Calculated properties

Compound, Case, Functional, Remark, Result
"bare, unpassivated (110) GaAs", "C atom (bonded to F and 2 C; one of 2 alike) of intact adsorbed hexafluorobutadiene, 0.74 nm⁻² coverage", r2SCAN on r2SCAN+rVV10 geometries, "less sure, as electrons probably drifted into a level that the hole pulls down", Bader charge of C with the core hole (hole charge included) -0.51 e; adsorbate Bader electron gain in the core-hole state (overstates charge transfer) 0.38
amorphous HfO2 with 6.7 OH per nm², "C atom (bonded to 3 H and B; one of 3 alike) of intact adsorbed BMe3, coverage 0.84 per nm²", r2SCAN on r2SCAN+rVV10 geometries, "one small patch, and a learned potential made the glass", atoms-in-molecules (AIM) charge on C in the ground state -0.50 e; Bader charge of C with the core hole (hole charge included) -1.27 e; adsorbate Bader electron gain in the core-hole state (overstates charge transfer) 0.09; range of initial-state C 1s core-level shifts among like atoms (max − min) 0.18 eV
hydroxyl-covered wurtzite-type ZnO(0001) bearing 5.6 bridge-bonded OH groups per square nanometer, "C atom (in C9H21O3Ti; bonded to 3 H and C; one of 6 alike) of the adsorbed product of the step O-H* + Ti(OiPr)4 → O-Ti(OiPr)3* + iPrOH, 0.92 nm⁻² coverage", r2SCAN on r2SCAN+rVV10 geometries, the slab has an unscreened polarization field; the product may have lower forms, atoms-in-molecules (AIM) charge on C in the ground state -0.02 e; Bader charge of C with the core hole (hole charge included) -1.11 e; adsorbate Bader electron gain in the core-hole state (overstates charge transfer) 0.13; range of initial-state C 1s core-level shifts among like atoms (max − min) 0.65 eV
"α-Al2O3 (0001) (hydroxylated, bridging OH: 15.3 nm⁻²)", "C atom (in C4H10AlO; bonded to 3 H and C; one of 2 alike) of the adsorbed product of the step O-AlEt2* + H2O2 → O-AlEt(OEt)* + H2O (earlier: AlEt3 monomer binds at O-H and loses Et as C2H6), 0.73 nm⁻² coverage", r2SCAN on r2SCAN+rVV10 geometries, the product may have lower forms, atoms-in-molecules (AIM) charge on C in the ground state -0.03 e; Bader charge of C with the core hole (hole charge included) -1.07 e; adsorbate Bader electron gain in the core-hole state (overstates charge transfer) 0.08; range of initial-state C 1s core-level shifts among like atoms (max − min) 0.11 eV